| Compound | Space group | Theory | Formation enthalpy [eV/atom] |
|---|---|---|---|
| B<sub>6</sub>Ni<sub>5</sub>Pd | Cm | HSE06 | -0.07 |
| PtPd5GeSi2 | Amm2 | PBEsol | -0.68 |
| Ge11C5 | P3m1 | r²SCAN | 1.05 |
| Ge<sub>2</sub>In<sub>2</sub>STe<sub>4</sub> | P-3m1 | rVV10 | -0.20 |